Formula  System  Theory  Remark  Zn 2p ⟨ΔE_b⟩ over the 17 sites with bonds to 3 O (zero at the mean Zn binding energy of the film without defects) [eV]  Zn 2p ⟨ΔE_b⟩ over the 3 sites with bonds to 4 O (zero at the mean Zn binding energy of the film without defects) [eV]
am-InGaZnO4  metal with a share of the trapped electrons at an O vacancy (charge 0)  r²SCAN ΔSCF  not checked against measurements; a learned potential made the glass; some sites may ionize in a larger cell; some sites include a lasting rearrangement of the glass  0.01  -0.31